{"formula": "hydroxylated monoclinic HfO2(001), with 7.6 bridging OH per nm²", "case": "C atom (in C2H5Zn; bonded to 2 H, C and Zn) of the adsorbed product of the step O-H* + ZnEt2 → O-ZnEt* + C2H6, coverage 0.95 per nm²", "xc": "HSE06 ΔSCF on r2SCAN+rVV10 geometries", "remark": "not checked against measurements; the product may have lower forms", "core-level C 1s binding-energy shift (relative to C bonded to 2 H, C and Zn in gaseous ZnEt2) [eV]": -1.04}